| Formula | System | Functional | Remark | Result |
|---|---|---|---|---|
| amorphous Si3N4 surface with 4.3 NH2 nm⁻² and 4.3 NH nm⁻² | reaction [C6H4N3]* + HfCl4 → Cl* + [C6H4N3]HfCl3 at a full inhibitor layer of benzotriazole (bound by benzotriazole + NH2* → C6H4N3* + NH3; 3.4 per nm²), A = 1.16 nm² per cell | rev-vdW-DF2//r²SCAN+rVV10 | not checked against measurements; its edge-sharing tetrahedra may be unusually reactive; one patch of a glass that a learned potential made; the slab has a lower form | transition-state energy (relative to the separated reactants) 1.38 eV; activation barrier (from the adsorbed state) 1.89 eV; reaction energy (from the separated reactants to the adsorbed products) -0.02 eV; reaction energy (from the separated reactants to the separated products) 0.26 eV |
| phosphosilicate glass with one P to eight Si (modelled as Si32P4O74) | reaction P=O + H2O → P(OH)-OH of one molecule with one P=O bond, at one 1.46 Å bond picked as typical, with the attacked P bonded to 4 O, and the double bond's O to 1 P | r²SCAN on r²SCAN+rVV10 geometries | barely checked against measurements; the glass is a bond-switching model; probably about 0.2 eV too low, to judge by coupled cluster on molecules | transition-state energy (relative to the free gas and the empty glass) 1.21 eV; activation barrier (from the molecule's lowest state beside the bond) 1.64 eV |
| hydroxylated (-111) surface of monoclinic ZrO2, with 4.5 bridging OH groups per nm² | reaction BuPO3H2 → O2P(OH)Bu* + H* (by O-H scission; BuPO3H2 = butylphosphonic acid), A = 1.33 nm² per cell | HSE06-D3(BJ)//r²SCAN+rVV10 | r2SCAN+rVV10 missed its lab check on barriers; a lower path may exist | transition-state energy (relative to the separated reactants) -2.69 eV |
| amorphous Al2O3 | reaction Al-O + H2S → Al-SH + H-O of one molecule with one Al-O bond, mean over 2 typical bonds | rev-vdW-DF2 on r²SCAN+rVV10 geometries | barely checked against measurements; a learned potential made the glass; probably about 0.2 eV too low, to judge by coupled cluster on molecules; the search is unsure in glasses with a metal; many such bonds gave no path; the molecule may have easier ways to react; at some sites the attacked bond doesn't fully break; at some sites it includes a lasting rearrangement of the glass | transition-state energy (relative to the free gas and the empty glass) 4.39 eV |